Calculated properties

According to r2SCAN meta-GGA, Pd6SnTi (P4/mmm, tetragonal) has a reflectance (450 nm) of 62 %, a reflectance (550 nm) of 68 %, a reflectance (633 nm) of 64 % and a reflectance (650 nm) of 62 %.

At the r2SCAN meta-GGA level, WMo2 (P-1) shows a reflectance (450 nm) of 59 %, a reflectance (550 nm) of 58 %, a reflectance (633 nm) of 59 % and a reflectance (650 nm) of 58 %.

According to r2SCAN meta-GGA, GeSc2 (Pnma, orthorhombic) has a reflectance (450 nm) of 45 %, a reflectance (550 nm) of 48 %, a reflectance (633 nm) of 49 % and a reflectance (650 nm) of 50 %.

At the r2SCAN meta-GGA level, Ag6Sr2Zn3 (R-3c, rhombohedral) shows a reflectance (450 nm) of 71 %, a reflectance (550 nm) of 72 %, a reflectance (633 nm) of 73 % and a reflectance (650 nm) of 74 %.

At the r2SCAN meta-GGA level, Cu2Pd8Sn (C2/m, monoclinic) shows a reflectance (450 nm) of 57 %, a reflectance (550 nm) of 61 %, a reflectance (633 nm) of 64 % and a reflectance (650 nm) of 64 %.

According to r2SCAN meta-GGA, BaGa9Rh2 (P6/mmm, hexagonal) has a reflectance (450 nm) of 62 %, a reflectance (550 nm) of 62 %, a reflectance (633 nm) of 66 % and a reflectance (650 nm) of 66 %.

According to r2SCAN meta-GGA, LaSn3Ti (P6_3/mmc, hexagonal) has a reflectance (450 nm) of 54 %, a reflectance (550 nm) of 60 %, a reflectance (633 nm) of 57 % and a reflectance (650 nm) of 56 %.

According to r2SCAN meta-GGA, pyrochlore iridate Eu2Ir2O7 has a reflectance (450 nm) of 19 %, a reflectance (550 nm) of 11 %, a reflectance (633 nm) of 3 % and a reflectance (650 nm) of 2 %.

At the r2SCAN meta-GGA level, MgPdP (P-62m) shows a reflectance (450 nm) of 38 %, a reflectance (550 nm) of 29 %, a reflectance (633 nm) of 21 % and a reflectance (650 nm) of 21 %.

At the r2SCAN meta-GGA level, In4Pd2SrY (Amm2, orthorhombic) shows a reflectance (450 nm) of 53 %, a reflectance (550 nm) of 53 %, a reflectance (633 nm) of 54 % and a reflectance (650 nm) of 54 %.

At the r2SCAN meta-GGA level, BaLaPt2Zn2 (P-3m1, trigonal) shows a reflectance (450 nm) of 38 %, a reflectance (550 nm) of 54 %, a reflectance (633 nm) of 63 % and a reflectance (650 nm) of 64 %.

At the r2SCAN meta-GGA level, CuLaNiSi2 (I-4m2, tetragonal) shows a reflectance (450 nm) of 44 %, a reflectance (550 nm) of 41 %, a reflectance (633 nm) of 41 % and a reflectance (650 nm) of 42 %.

According to r2SCAN meta-GGA, CaGeIr2Si (I4mm, tetragonal) has a reflectance (450 nm) of 37 %, a reflectance (550 nm) of 44 %, a reflectance (633 nm) of 46 % and a reflectance (650 nm) of 48 %.

According to r2SCAN meta-GGA, In7Rh5 (I4mm, tetragonal) has a reflectance (450 nm) of 47 %, a reflectance (550 nm) of 57 %, a reflectance (633 nm) of 60 % and a reflectance (650 nm) of 61 %.

At the r2SCAN+rVV10 level, Ba4BrClSe2 (P2/m, monoclinic) shows a reflectance (450 nm) of 4 %, a reflectance (550 nm) of 1 %, a reflectance (633 nm) of 19 % and a reflectance (650 nm) of 31 %.

According to r2SCAN meta-GGA, VAlGe (P4/nmm) has a reflectance (450 nm) of 50 %, a reflectance (550 nm) of 44 %, a reflectance (633 nm) of 49 % and a reflectance (650 nm) of 49 %.

According to r2SCAN meta-GGA, Au3Pd2Y (Imm2, orthorhombic) has a reflectance (450 nm) of 57 %, a reflectance (550 nm) of 58 %, a reflectance (633 nm) of 61 % and a reflectance (650 nm) of 62 %.

At the r2SCAN meta-GGA level, MgZn2-type Re2Tb shows a reflectance (450 nm) of 55 %, a reflectance (550 nm) of 60 %, a reflectance (633 nm) of 64 % and a reflectance (650 nm) of 65 %.

According to r2SCAN+rVV10, DyBi (dysprosium bismuthide) (Fm-3m, cubic) has a reflectance (450 nm) of 41 %, a reflectance (550 nm) of 41 %, a reflectance (633 nm) of 41 % and a reflectance (650 nm) of 41 %.

According to r2SCAN meta-GGA, BaIn2La (P4/mmm, tetragonal) has a reflectance (450 nm) of 55 %, a reflectance (550 nm) of 64 %, a reflectance (633 nm) of 63 % and a reflectance (650 nm) of 63 %.

At the r2SCAN+rVV10 level, Pt2SbTe3 (P-3m1, trigonal) shows a reflectance (450 nm) of 62 %, a reflectance (550 nm) of 62 %, a reflectance (633 nm) of 58 % and a reflectance (650 nm) of 58 %.

At the r2SCAN+rVV10 level, Bi2K2Sc2Se (I4/mmm, tetragonal) shows a reflectance (450 nm) of 38 %, a reflectance (550 nm) of 39 %, a reflectance (633 nm) of 35 % and a reflectance (650 nm) of 34 %.

According to r2SCAN meta-GGA, Hf2N3Ti (I4/mmm, tetragonal) has a reflectance (450 nm) of 56 %, a reflectance (550 nm) of 83 %, a reflectance (633 nm) of 85 % and a reflectance (650 nm) of 84 %.

According to r2SCAN meta-GGA, HfNi5Si (P4/mmm, tetragonal) has a reflectance (450 nm) of 54 %, a reflectance (550 nm) of 62 %, a reflectance (633 nm) of 62 % and a reflectance (650 nm) of 62 %.

At the r2SCAN meta-GGA level, LuPt (Pnma, orthorhombic) shows a reflectance (450 nm) of 48 %, a reflectance (550 nm) of 44 %, a reflectance (633 nm) of 49 % and a reflectance (650 nm) of 50 %.

At the r2SCAN meta-GGA level, AuGeZn (F-43m, cubic) shows a reflectance (450 nm) of 61 %, a reflectance (550 nm) of 47 %, a reflectance (633 nm) of 49 % and a reflectance (650 nm) of 51 %.

According to r2SCAN meta-GGA, AgAlAuMg (F-43m, cubic) has a reflectance (450 nm) of 77 %, a reflectance (550 nm) of 66 %, a reflectance (633 nm) of 61 % and a reflectance (650 nm) of 59 %.

According to r2SCAN meta-GGA, BiIn5 (Cmmm, orthorhombic) has a reflectance (450 nm) of 84 %, a reflectance (550 nm) of 83 %, a reflectance (633 nm) of 82 % and a reflectance (650 nm) of 82 %.

According to r2SCAN meta-GGA, Mg3Au3Al2 (P63/mcm) has a reflectance (450 nm) of 71 %, a reflectance (550 nm) of 74 %, a reflectance (633 nm) of 74 % and a reflectance (650 nm) of 75 %.

At the r2SCAN meta-GGA level, CaPt5Sn2 (Immm, orthorhombic) shows a reflectance (450 nm) of 56 %, a reflectance (550 nm) of 62 %, a reflectance (633 nm) of 61 % and a reflectance (650 nm) of 61 %.

At the r2SCAN meta-GGA level, Ag2AuSr (R3m, rhombohedral) shows a reflectance (450 nm) of 55 %, a reflectance (550 nm) of 63 %, a reflectance (633 nm) of 66 % and a reflectance (650 nm) of 68 %.

According to r2SCAN meta-GGA, Ge3RhSr3 (Cmcm, orthorhombic) has a reflectance (450 nm) of 40 %, a reflectance (550 nm) of 47 %, a reflectance (633 nm) of 49 % and a reflectance (650 nm) of 48 %.